We ran optB88-vdW on a neutral Au-on-In antisite (site 5 of 6) in AgIn6Au5Sn3 (P1) (30-atom cell) and found that its D(E) averaged from about 0.4 eV below to about 0.4 eV above EF is 0.355 states/eV per atom.
When the (0001) surface plane of Cu₆Al (R3̄m) (14.3 Å film) is calculated with r²SCAN, the average nearest-neighbour interatomic distance is 2.520 Å, the extent of the slab's atomic coordinates along the surface normal is 12.28 Å and the shortest interatomic distance d_min is 2.501 Å.
When a neutral vacant gallium site (site 4 of 6) in Ga₃NPAs (P3m1) (36-atom cell) is calculated with LDA (remark: doubtful), the total spin moment per cell is 1.001 μ_B.
When the (100) surface plane of monoclinic hafnium dioxide (P2₁/c) (15.1 Å film) is calculated with HSE, the computed electronic band gap is 5.33 eV. When bulk HfO2 (monoclinic, P21/c) is measured, the band gap is 5.8 eV.